Simulation summary

Task: estimate the PBE0-D3(BJ) result for gaseous Sc(SiMe3)3.
Answer: interatomic distance between the central scandium atom and the silicon atom of the ligand 2.727 Å, IAO partial charge of the central Sc atom 1.01 e and QTAIM atomic charge q(Sc) at the central atom 1.51 e